Computed values

Compound  Case  Method  Remark  Spin-up minus spin-down s-electron count in the atomic PAW sphere [electrons]  p-orbital spin population in the atom's PAW sphere [electrons]  l = 2 spin population in the atom's PAW augmentation sphere [electrons]
non-crystalline InGaZnO4  Zn atom (neighbours O at 1.86, 1.97 and 2.12 Å; H at 1.78 Å; nearest metal In at 3.02 Å; 1.78 Å from the defect) at an O vacancy holding one H (charge 0; as H on metal; the missing O was bonded to 1 In, 1 Ga and 2 Zn; nearest metals Ga at 2.0 Å, Zn at 2.2 Å, In at 2.3 Å, Zn at 2.4 Å and In at 3.5 Å)  LAK on r2SCAN geometries  a learned potential made the glass; it may ionize in a larger cell; this form is never the stable one in HSE06  0.003  0.006  0.003